Within DFT (r2SCAN), Ag$_{2}$Te$_{4}$O$_{11}$ in No. 2 is found to have a shear modulus G of 40.3 GPa, a Young's modulus of 106 GPa, a Poisson's ratio of 0.31, a calculated density of 6.66 g/cm3, a bulk modulus −V(∂P/∂V) of 89.0 GPa and a universal elastic anisotropy (A$_{U}$) of 4.3.
Within DFT (r2SCAN), Ba$_{5}$Sn$_{4}$ in No. 12 is found to have a shear modulus G of 17.0 GPa, a Young's modulus of 42.0 GPa, a Poisson's ratio of 0.24, a calculated density of 5.20 g/cm3, a bulk modulus −V(∂P/∂V) of 25.4 GPa and a universal elastic anisotropy (A$_{U}$) of 0.78.
Ta$_{4}$Ir$_{5}$Al in No. 47 was studied in DFT (r2SCAN), where its shear modulus G equals 111 GPa, its Young's modulus equals 294 GPa, its Poisson's ratio equals 0.33, its calculated density equals 18.3 g/cm3, its bulk modulus −V(∂P/∂V) equals 285 GPa and its universal elastic anisotropy (A$_{U}$) equals 0.50.
BaCr$_{2}$Se$_{4}$ in No. 59 was studied in r²SCAN+rVV10, where its shear modulus G equals 25.7 GPa, its Young's modulus equals 66.4 GPa, its Poisson's ratio equals 0.29, its calculated density equals 5.14 g/cm3, its bulk modulus −V(∂P/∂V) equals 52.8 GPa and its universal elastic anisotropy (A$_{U}$) equals 0.55.
Y$_{5}$Co$_{2}$Rh in No. 140 was studied in DFT (r2SCAN), where its shear modulus G equals 13.0 GPa, its Young's modulus equals 36.6 GPa, its Poisson's ratio equals 0.41, its calculated density equals 6.00 g/cm3, its bulk modulus −V(∂P/∂V) equals 69.6 GPa and its universal elastic anisotropy (A$_{U}$) equals 1.0.
Ti3SnN2 in P63/mmc was studied in DFT (r2SCAN), where its shear modulus G equals 101 GPa, its Young's modulus equals 257 GPa, its Poisson's ratio equals 0.26, its calculated density equals 6.37 g/cm3, its bulk modulus −V(∂P/∂V) equals 180 GPa and its universal elastic anisotropy (A$_{U}$) equals 0.25.
Mg$_{3}$Mn$_{2}$O$_{8}$ in No. 64 was studied in r²SCAN+U, where its shear modulus G equals 68.7 GPa, its Young's modulus equals 174 GPa, its Poisson's ratio equals 0.26, its calculated density equals 3.68 g/cm3, its bulk modulus −V(∂P/∂V) equals 121 GPa and its universal elastic anisotropy (A$_{U}$) equals 0.07.
SrCr2As2 in I4/mmm was studied in DFT (r2SCAN), where its shear modulus G equals 29.5 GPa, its Young's modulus equals 75.6 GPa, its Poisson's ratio equals 0.28, its calculated density equals 5.43 g/cm3, its bulk modulus −V(∂P/∂V) equals 58.0 GPa and its universal elastic anisotropy (A$_{U}$) equals 0.20.